Relaxed structures from a DFT study of As on Si's site at the Si core of the Frank partial of vacancy type in SiC (P63mc)

They can include metastable forms and reference structures, such as a clean host or a free molecule. Learned potentials proposed many of the starting structures, and made any amorphous part.

The defect in the dipole's cell (AsC360Si359, charge +1), relaxed in r2SCAN:
720
Lattice="15.9459 -19.0004 0.0069 16.0182 19.0004 0.1043 0 0 12.3107" pbc="T T T"
Si 21.265 -10.888 0.046
C 15.936 -9.074 0.033
C 21.253 -8.999 0.054
Si 19.474 -8.438 0.051
Si 24.799 -8.047 0.065
C 14.197 -6.487 0.052
C 19.482 -6.549 0.074
Si 15.983 -5.931 0.071
Si 21.236 -5.872 0.076
C 16.032 -4.06 0.107
C 21.253 -4.003 0.095
C 10.711 -3.706 0.07
Si 17.794 -3.441 0.112
Si 12.55 -3.336 0.106
Si 21.357 -0.931 0.149
C 8.991 2.863 0.122
Si 21.247 4 0.137
C 10.691 5.603 0.119
Si 7.119 5.744 0.069
C 16.013 5.93 0.126
C 21.279 5.854 0.11
Si 12.459 6.373 0.122
Si 17.77 6.574 0.117
C 7.128 7.652 0.067
C 12.47 8.251 0.099
C 17.77 8.464 0.093
Si 10.661 8.677 0.089
Si 15.992 9.079 0.093
C 10.664 10.56 0.068
C 17.875 -1.566 0.151
C 12.694 -1.511 0.189
Si 10.983 -0.87 0.238
Si 16.133 -0.937 0.162
C 16.128 0.929 0.194
Si 14.39 1.55 0.209
Si 19.525 1.554 0.219
C 14.297 3.409 0.165
C 19.497 3.422 0.16
Si 10.736 3.744 0.157
Si 16.033 4.057 0.155
C 11.046 0.918 0.297
C 21.28 0.909 0.295
Si 9.225 1.023 0.401
Si 6.357 0.232 1.225
C 4.493 -0.356 1.347
C 25.229 0.457 1.336
C 8 -3.315 1.409
C 2.628 -2.9 1.446
Si 4.458 -2.304 1.419
Si 0.792 0.325 1.426
C 16.783 -16.753 1.471
C 18.618 -14.201 1.522
C 13.233 -14.036 1.502
Si 15.035 -13.486 1.514
Si 20.408 -13.519 1.55
C 15.042 -11.569 1.545
C 9.732 -11.094 1.52
Si 13.289 -10.818 1.538
C 7.946 -8.382 1.504
Si 11.516 -8.143 1.541
C 6.166 -5.671 1.478
Si 7.971 -5.22 1.464
Si 24.225 -1.142 1.532
C 30.891 -0.306 1.539
Si 27.19 0.543 1.483
C 6.35 2.285 1.481
Si 2.667 2.878 1.471
C 20.402 -11.59 1.576
Si 18.609 -10.998 1.564
C 18.599 -9.097 1.583
C 13.267 -8.928 1.557
C 23.925 -8.75 1.603
Si 16.831 -8.458 1.579
Si 22.119 -8.31 1.598
C 16.845 -6.568 1.606
C 22.119 -6.44 1.612
C 11.521 -6.263 1.559
Si 18.61 -5.94 1.616
Si 13.341 -5.831 1.594
Si 23.866 -5.719 1.602
C 18.647 -4.065 1.644
C 13.4 -3.982 1.641
C 23.845 -3.894 1.599
Si 20.396 -3.412 1.643
Si 9.818 -3.009 1.612
Si 25.506 -2.996 1.591
C 29.109 -2.934 1.569
C 27.363 2.524 1.564
Si 29.194 3.029 1.576
Si 8.04 3.306 1.635
Si 23.887 3.823 1.563
C 8.031 5.216 1.621
C 23.933 5.656 1.59
Si 25.76 6.013 1.603
Si 9.778 6.094 1.649
Si 20.414 6.515 1.645
C 9.798 7.978 1.631
Si 7.983 8.37 1.608
C 15.125 8.422 1.637
C 20.419 8.394 1.624
Si 23.996 8.732 1.611
Si 13.33 8.939 1.634
Si 18.655 9.081 1.628
C 13.321 10.839 1.61
C 18.643 10.978 1.609
Si 11.512 11.293 1.604
Si 22.203 11.421 1.604
Si 16.859 11.634 1.606
C 11.497 13.21 1.592
C 16.842 13.556 1.585
Si 13.219 14.083 1.583
Si 18.639 14.175 1.578
Si 14.973 16.754 1.556
Si 15.183 -3.419 1.652
C 15.28 -1.554 1.7
C 20.492 -1.547 1.683
Si 13.552 -0.916 1.726
Si 18.728 -0.942 1.694
C 18.694 0.926 1.749
Si 16.953 1.562 1.732
C 11.682 3.32 1.708
C 16.899 3.438 1.698
C 22.1 3.36 1.695
Si 13.412 3.989 1.699
Si 18.64 4.06 1.693
C 13.374 5.84 1.666
C 18.643 5.933 1.66
Si 15.126 6.536 1.661
C 9.952 -1.179 1.806
C 13.572 0.926 1.759
Si 11.83 1.506 1.81
Si 22.029 1.55 1.87
C 8.767 -0.068 2.048
C 7.283 -0.558 2.613
Si 7.181 -2.507 2.902
Si 3.568 0.306 2.919
As 24.401 1.283 2.89
C 14.042 -16.69 3.006
Si 15.878 -16.096 3.015
C 15.914 -14.172 3.049
Si 12.39 -13.288 3.047
Si 8.848 -7.844 3.043
C 8.834 -5.946 3.021
Si 5.314 -4.944 3.01
C 5.346 -3.001 2.969
C 1.718 -0.324 2.955
C 28.053 -0.266 3.041
C 3.587 2.237 3.001
Si 5.406 2.908 3.029
Si 17.715 -13.556 3.064
C 17.718 -11.637 3.095
C 12.386 -11.379 3.073
Si 15.944 -10.969 3.089
Si 21.265 -10.888 3.124
Si 10.64 -10.562 3.063
C 15.936 -9.074 3.111
C 21.253 -8.998 3.132
C 10.601 -8.674 3.073
Si 14.18 -8.365 3.103
Si 19.474 -8.437 3.129
Si 24.799 -8.046 3.143
C 14.197 -6.487 3.13
C 24.8 -6.173 3.141
Si 15.983 -5.931 3.148
Si 10.663 -5.569 3.098
Si 26.523 -5.278 3.137
C 10.711 -3.706 3.147
Si 22.992 -3.327 3.139
C 26.494 -3.342 3.131
Si 28.16 -2.34 3.102
C 23.16 -1.421 3.114
Si 29.967 0.359 3.074
C 24.725 3.147 3.096
Si 26.573 3.345 3.113
C 5.384 4.87 3.082
C 26.607 5.258 3.139
Si 7.119 5.744 3.147
Si 23.075 6.34 3.144
C 7.128 7.652 3.145
C 23.079 8.21 3.148
C 10.664 10.56 3.145
C 21.305 10.85 3.146
C 15.976 10.981 3.149
Si 14.176 11.55 3.145
Si 19.539 11.59 3.144
C 14.148 13.493 3.125
C 19.529 13.509 3.122
Si 15.93 14.187 3.12
C 15.903 16.118 3.098
Si 17.729 16.751 3.086
C 19.482 -6.548 3.152
Si 21.236 -5.871 3.154
C 16.032 -4.06 3.185
C 21.254 -4.001 3.174
Si 17.795 -3.441 3.19
Si 12.55 -3.336 3.184
C 17.875 -1.566 3.229
Si 16.133 -0.937 3.241
Si 21.356 -0.927 3.228
C 8.991 2.863 3.2
C 14.297 3.409 3.243
C 19.496 3.421 3.236
Si 10.736 3.744 3.235
Si 21.245 4.003 3.239
Si 16.032 4.057 3.233
C 10.691 5.603 3.197
C 16.013 5.93 3.204
C 21.279 5.855 3.186
Si 12.459 6.373 3.2
Si 17.77 6.574 3.196
C 12.47 8.251 3.177
C 17.77 8.465 3.171
Si 10.661 8.677 3.167
Si 21.322 8.963 3.158
Si 15.992 9.079 3.171
C 12.694 -1.511 3.267
Si 10.983 -0.87 3.316
C 16.128 0.929 3.273
Si 14.39 1.55 3.288
Si 19.517 1.551 3.304
C 11.046 0.918 3.374
C 21.263 0.909 3.381
Si 9.225 1.023 3.478
Si 6.357 0.232 4.303
C 4.493 -0.356 4.424
C 16.783 -16.752 4.548
Si 7.971 -5.22 4.542
C 8 -3.315 4.486
C 2.628 -2.9 4.523
Si 4.458 -2.304 4.497
Si 0.792 0.325 4.504
C 25.277 0.437 4.479
Si 2.667 2.878 4.548
C 18.618 -14.2 4.599
C 13.235 -14.035 4.58
Si 15.036 -13.486 4.593
Si 20.408 -13.519 4.628
C 15.043 -11.569 4.623
C 9.733 -11.093 4.598
Si 18.609 -10.997 4.642
Si 13.289 -10.819 4.617
C 13.267 -8.928 4.635
C 7.946 -8.382 4.581
Si 11.516 -8.143 4.619
C 11.521 -6.263 4.637
C 6.166 -5.671 4.556
C 29.11 -2.934 4.646
Si 24.221 -1.132 4.636
C 30.892 -0.305 4.616
Si 27.215 0.536 4.566
C 6.35 2.285 4.559
C 27.368 2.524 4.642
Si 14.974 16.754 4.634
C 20.402 -11.589 4.654
C 18.599 -9.097 4.661
C 23.925 -8.75 4.681
Si 16.831 -8.458 4.657
Si 22.119 -8.31 4.676
C 16.845 -6.568 4.684
C 22.119 -6.44 4.69
Si 18.61 -5.94 4.694
Si 13.341 -5.831 4.672
Si 23.866 -5.718 4.681
C 18.648 -4.065 4.722
C 13.4 -3.982 4.718
C 23.845 -3.894 4.679
Si 15.183 -3.419 4.73
Si 20.396 -3.41 4.722
Si 9.818 -3.009 4.69
Si 25.504 -2.99 4.676
Si 29.196 3.031 4.656
Si 8.04 3.306 4.712
Si 23.876 3.822 4.677
C 8.031 5.216 4.698
C 23.936 5.657 4.671
C 13.374 5.84 4.743
C 18.643 5.933 4.738
Si 25.76 6.014 4.684
Si 9.778 6.094 4.727
Si 15.126 6.536 4.739
Si 20.414 6.515 4.725
C 9.798 7.978 4.709
Si 7.983 8.37 4.686
C 15.125 8.422 4.714
C 20.42 8.394 4.701
Si 23.996 8.731 4.689
Si 13.33 8.939 4.711
Si 18.655 9.081 4.705
C 13.321 10.839 4.688
C 18.643 10.978 4.686
Si 11.512 11.293 4.682
Si 22.203 11.421 4.682
Si 16.859 11.634 4.684
C 11.497 13.21 4.669
C 16.842 13.556 4.663
Si 13.219 14.084 4.661
Si 18.639 14.175 4.656
C 15.28 -1.554 4.778
C 20.493 -1.546 4.762
Si 13.552 -0.916 4.804
Si 18.73 -0.942 4.774
C 13.572 0.926 4.837
C 18.695 0.925 4.833
Si 16.955 1.562 4.813
C 11.682 3.32 4.786
C 16.898 3.438 4.776
C 22.098 3.36 4.768
Si 13.412 3.989 4.777
Si 18.64 4.059 4.773
C 9.952 -1.179 4.884
Si 11.831 1.506 4.888
Si 22.162 1.516 4.956
C 8.767 -0.068 5.126
C 7.283 -0.558 5.691
C 5.346 -3.001 6.047
Si 7.181 -2.507 5.98
C 1.718 -0.324 6.033
Si 3.568 0.306 5.997
Si 24.475 1.276 5.952
C 14.042 -16.69 6.085
Si 15.878 -16.096 6.094
C 15.915 -14.172 6.127
Si 17.715 -13.556 6.142
Si 12.386 -13.294 6.125
Si 10.64 -10.563 6.141
Si 8.848 -7.844 6.12
C 8.834 -5.946 6.099
Si 5.313 -4.944 6.087
C 28.065 -0.268 6.123
C 3.587 2.237 6.079
Si 5.406 2.907 6.106
C 17.718 -11.637 6.173
C 12.384 -11.382 6.15
Si 15.944 -10.969 6.167
Si 21.265 -10.888 6.201
C 15.936 -9.074 6.189
C 21.253 -8.998 6.209
C 10.601 -8.674 6.151
Si 14.18 -8.365 6.181
Si 19.474 -8.437 6.206
Si 24.8 -8.046 6.221
C 14.197 -6.487 6.208
C 19.482 -6.548 6.229
C 24.801 -6.173 6.218
Si 15.983 -5.931 6.226
Si 21.236 -5.871 6.232
Si 10.662 -5.569 6.175
Si 26.524 -5.277 6.216
C 10.711 -3.706 6.225
Si 22.99 -3.327 6.22
C 26.497 -3.344 6.21
Si 28.162 -2.34 6.181
C 23.153 -1.426 6.197
Si 29.969 0.358 6.154
C 24.699 3.094 6.18
Si 26.55 3.329 6.195
C 5.384 4.87 6.16
C 26.602 5.248 6.216
Si 7.119 5.744 6.224
Si 23.075 6.34 6.224
C 7.128 7.652 6.222
C 23.078 8.21 6.227
C 17.77 8.465 6.249
Si 10.661 8.677 6.245
Si 21.322 8.963 6.236
Si 15.992 9.079 6.249
C 10.664 10.56 6.223
C 21.305 10.85 6.223
C 15.976 10.981 6.227
Si 14.176 11.55 6.223
Si 19.539 11.59 6.221
C 14.148 13.493 6.203
C 19.529 13.509 6.199
Si 15.93 14.188 6.198
C 15.903 16.118 6.175
Si 17.729 16.751 6.164
C 16.032 -4.06 6.262
C 21.253 -4.003 6.252
Si 17.795 -3.44 6.268
Si 12.55 -3.336 6.261
C 17.876 -1.566 6.308
C 12.694 -1.511 6.345
Si 16.134 -0.937 6.319
Si 21.358 -0.919 6.309
C 8.991 2.863 6.277
C 14.297 3.409 6.321
C 19.496 3.422 6.313
Si 10.736 3.744 6.312
Si 21.248 3.995 6.307
Si 16.033 4.057 6.311
C 10.691 5.602 6.274
C 16.013 5.93 6.281
C 21.279 5.853 6.264
Si 12.459 6.373 6.277
Si 17.77 6.574 6.274
C 12.47 8.251 6.255
Si 10.983 -0.87 6.393
C 16.128 0.929 6.352
Si 14.391 1.55 6.366
Si 19.538 1.552 6.38
C 11.046 0.918 6.452
C 21.278 0.914 6.455
Si 9.225 1.023 6.556
Si 6.356 0.232 7.381
C 4.492 -0.356 7.502
C 25.267 0.452 7.511
C 16.783 -16.752 7.626
C 6.166 -5.671 7.634
Si 7.971 -5.22 7.62
C 7.999 -3.315 7.564
C 2.627 -2.9 7.601
Si 4.458 -2.304 7.575
Si 0.792 0.325 7.582
Si 27.196 0.531 7.641
C 6.35 2.285 7.637
Si 2.667 2.878 7.626
C 18.618 -14.201 7.677
C 13.234 -14.037 7.658
Si 15.034 -13.487 7.67
Si 20.408 -13.519 7.705
C 15.042 -11.569 7.7
C 20.402 -11.59 7.732
C 9.732 -11.095 7.676
Si 18.609 -10.998 7.719
Si 13.288 -10.82 7.694
C 18.599 -9.097 7.739
C 13.267 -8.929 7.712
Si 16.831 -8.458 7.735
C 7.946 -8.382 7.659
Si 11.516 -8.144 7.696
C 11.521 -6.263 7.714
Si 13.341 -5.831 7.749
C 29.111 -2.935 7.724
Si 24.232 -1.115 7.701
C 30.893 -0.306 7.695
C 27.367 2.521 7.721
Si 29.192 3.029 7.733
Si 23.877 3.807 7.741
C 23.934 5.65 7.748
C 11.498 13.21 7.747
C 16.842 13.556 7.74
Si 13.219 14.084 7.739
Si 18.639 14.176 7.733
Si 14.974 16.754 7.712
C 23.926 -8.751 7.758
Si 22.119 -8.31 7.753
C 16.845 -6.568 7.762
C 22.119 -6.44 7.768
Si 18.61 -5.94 7.771
Si 23.867 -5.719 7.758
C 18.648 -4.065 7.8
C 13.4 -3.982 7.796
C 23.847 -3.896 7.756
Si 15.183 -3.419 7.807
Si 20.396 -3.409 7.799
Si 9.818 -3.009 7.767
Si 25.501 -2.986 7.75
C 20.492 -1.545 7.84
Si 8.04 3.306 7.79
C 22.094 3.36 7.847
Si 18.641 4.058 7.848
C 8.031 5.216 7.776
C 13.374 5.84 7.821
C 18.643 5.932 7.815
Si 25.756 6.009 7.76
Si 9.778 6.094 7.805
Si 15.126 6.536 7.816
Si 20.415 6.514 7.801
C 9.798 7.978 7.786
Si 7.983 8.37 7.763
C 15.125 8.422 7.792
C 20.419 8.394 7.779
Si 23.996 8.731 7.767
Si 13.331 8.939 7.789
Si 18.656 9.08 7.783
C 13.321 10.839 7.766
C 18.643 10.978 7.764
Si 11.512 11.293 7.76
Si 22.203 11.42 7.76
Si 16.859 11.634 7.761
C 15.28 -1.554 7.855
Si 13.552 -0.916 7.882
Si 18.732 -0.94 7.851
C 13.572 0.926 7.915
C 18.7 0.927 7.908
Si 16.96 1.562 7.889
C 11.683 3.32 7.863
C 16.899 3.438 7.853
Si 13.412 3.989 7.855
C 9.952 -1.179 7.961
Si 11.831 1.506 7.966
Si 22.168 1.515 8.032
C 8.766 -0.068 8.204
C 7.283 -0.558 8.769
Si 24.482 1.273 8.989
C 5.346 -3.001 9.125
Si 7.181 -2.507 9.058
C 1.717 -0.324 9.112
Si 3.567 0.306 9.075
C 14.041 -16.691 9.162
Si 15.876 -16.097 9.171
C 15.914 -14.172 9.204
Si 17.715 -13.556 9.22
Si 12.384 -13.295 9.201
C 12.384 -11.383 9.228
Si 15.944 -10.969 9.245
Si 10.639 -10.564 9.218
C 10.601 -8.675 9.228
Si 8.848 -7.844 9.198
C 8.834 -5.946 9.176
Si 5.313 -4.944 9.165
C 28.062 -0.27 9.199
Si 29.965 0.357 9.231
C 3.587 2.237 9.157
Si 5.406 2.907 9.184
C 5.384 4.87 9.237
Si 17.729 16.751 9.242
C 17.718 -11.637 9.251
Si 21.265 -10.888 9.279
C 15.936 -9.074 9.266
C 21.253 -8.999 9.287
Si 14.18 -8.365 9.259
Si 19.474 -8.437 9.284
Si 24.8 -8.047 9.298
C 14.197 -6.488 9.286
C 19.482 -6.548 9.307
C 24.802 -6.175 9.296
Si 15.983 -5.931 9.304
Si 21.236 -5.871 9.309
Si 10.662 -5.569 9.253
Si 26.523 -5.277 9.292
C 16.032 -4.06 9.34
C 21.254 -4.002 9.329
C 10.711 -3.706 9.303
Si 17.794 -3.44 9.345
Si 12.55 -3.336 9.339
Si 22.992 -3.325 9.293
C 26.496 -3.343 9.286
Si 28.161 -2.338 9.258
C 23.157 -1.424 9.268
C 24.699 3.091 9.254
Si 26.547 3.328 9.269
C 26.602 5.248 9.293
Si 7.119 5.744 9.302
C 21.278 5.854 9.341
Si 23.075 6.337 9.297
C 7.128 7.652 9.3
C 23.078 8.209 9.304
C 12.47 8.251 9.332
C 17.77 8.464 9.326
Si 10.661 8.677 9.322
Si 21.322 8.962 9.313
Si 15.992 9.079 9.326
C 10.665 10.559 9.301
C 21.305 10.85 9.301
C 15.976 10.981 9.305
Si 14.176 11.55 9.3
Si 19.539 11.59 9.299
C 14.148 13.493 9.281
C 19.529 13.509 9.277
Si 15.93 14.188 9.276
C 15.903 16.118 9.254
C 17.875 -1.566 9.384
C 12.694 -1.511 9.422
Si 16.133 -0.937 9.396
Si 21.36 -0.919 9.383
C 16.13 0.929 9.428
Si 14.391 1.55 9.443
C 8.991 2.863 9.355
C 14.298 3.409 9.399
C 19.495 3.422 9.391
Si 10.736 3.744 9.39
Si 21.247 3.996 9.378
Si 16.033 4.057 9.388
C 10.691 5.602 9.352
C 16.013 5.93 9.359
Si 12.459 6.372 9.355
Si 17.771 6.573 9.35
Si 10.982 -0.87 9.471
C 11.046 0.918 9.53
C 21.281 0.914 9.535
Si 19.541 1.552 9.454
Si 9.225 1.023 9.634
Si 6.357 0.232 10.458
C 7.999 -3.315 10.641
C 4.493 -0.356 10.58
C 25.264 0.452 10.578
C 16.782 -16.753 10.704
C 13.233 -14.037 10.735
Si 15.034 -13.487 10.748
C 7.946 -8.382 10.736
C 6.166 -5.671 10.711
Si 7.971 -5.22 10.697
C 2.628 -2.9 10.679
Si 4.458 -2.304 10.653
Si 0.79 0.325 10.66
Si 27.192 0.531 10.713
C 6.35 2.285 10.714
Si 2.666 2.878 10.704
C 18.618 -14.201 10.755
Si 20.408 -13.52 10.783
C 15.042 -11.57 10.778
C 20.402 -11.59 10.809
C 9.732 -11.095 10.753
Si 18.609 -10.998 10.797
Si 13.288 -10.82 10.771
C 18.599 -9.098 10.816
C 13.266 -8.929 10.79
C 23.926 -8.751 10.836
Si 16.831 -8.458 10.812
Si 22.119 -8.311 10.831
Si 11.515 -8.144 10.774
C 16.845 -6.568 10.839
C 22.119 -6.441 10.845
C 11.521 -6.263 10.792
Si 18.61 -5.94 10.849
Si 13.341 -5.831 10.827
Si 23.867 -5.72 10.835
C 23.847 -3.897 10.831
Si 9.818 -3.009 10.845
Si 25.501 -2.987 10.826
C 29.11 -2.934 10.802
Si 24.232 -1.116 10.771
C 30.89 -0.306 10.774
C 27.366 2.521 10.798
Si 29.191 3.029 10.809
Si 23.878 3.809 10.808
C 23.934 5.651 10.824
Si 25.757 6.01 10.835
Si 7.983 8.37 10.841
Si 23.996 8.731 10.843
C 13.321 10.839 10.843
C 18.643 10.978 10.842
Si 11.512 11.292 10.837
Si 22.203 11.421 10.837
Si 16.859 11.634 10.839
C 11.498 13.209 10.824
C 16.842 13.556 10.818
Si 13.219 14.084 10.816
Si 18.639 14.175 10.811
Si 14.973 16.754 10.79
C 18.647 -4.065 10.877
C 13.4 -3.982 10.874
Si 15.183 -3.419 10.885
Si 20.396 -3.41 10.875
C 15.28 -1.554 10.932
C 20.492 -1.546 10.916
Si 18.73 -0.942 10.927
Si 8.04 3.306 10.868
C 11.682 3.32 10.941
C 16.899 3.438 10.932
C 22.094 3.363 10.922
Si 13.412 3.989 10.932
Si 18.641 4.059 10.924
C 8.031 5.216 10.854
C 13.374 5.84 10.899
C 18.643 5.932 10.894
Si 9.778 6.094 10.882
Si 15.126 6.536 10.894
Si 20.414 6.514 10.877
C 9.798 7.978 10.864
C 15.125 8.422 10.87
C 20.419 8.394 10.857
Si 13.331 8.939 10.867
Si 18.656 9.08 10.861
C 9.952 -1.179 11.039
Si 13.551 -0.916 10.959
C 13.571 0.926 10.991
C 18.701 0.925 10.983
Si 11.83 1.506 11.043
Si 16.958 1.562 10.966
Si 22.171 1.521 11.101
C 8.767 -0.068 11.281
C 7.283 -0.558 11.846
Si 24.471 1.285 12.028
Si 7.181 -2.507 12.135
C 14.04 -16.691 12.239
Si 15.877 -16.097 12.248
Si 5.314 -4.944 12.242
C 5.346 -3.001 12.202
C 1.718 -0.324 12.189
Si 3.568 0.306 12.152
C 3.587 2.237 12.234
C 15.914 -14.172 12.282
Si 17.715 -13.556 12.297
Si 12.385 -13.294 12.278
C 17.718 -11.637 12.328
C 12.384 -11.382 12.306
Si 15.944 -10.969 12.322
Si 10.64 -10.563 12.295
C 10.601 -8.674 12.306
Si 14.18 -8.365 12.336
Si 8.848 -7.844 12.275
C 8.834 -5.946 12.254
Si 10.662 -5.569 12.33
Si 28.159 -2.34 12.336
C 23.152 -1.429 12.339
C 28.048 -0.268 12.279
Si 29.963 0.357 12.31
Si 5.406 2.907 12.262
C 24.698 3.094 12.328
Si 26.549 3.331 12.343
C 5.384 4.87 12.315
C 15.903 16.118 12.331
Si 17.729 16.751 12.319
C 24.801 -6.174 12.374
Si 26.524 -5.279 12.368
Si 22.99 -3.33 12.366
C 26.496 -3.346 12.361
C 26.602 5.249 12.371
Si 23.075 6.341 12.371
C 23.078 8.21 12.381
Si 21.322 8.963 12.391
C 21.305 10.85 12.379
C 15.976 10.981 12.382
Si 14.176 11.55 12.378
Si 19.539 11.59 12.377
C 14.148 13.493 12.358
C 19.529 13.509 12.355
Si 15.93 14.188 12.353
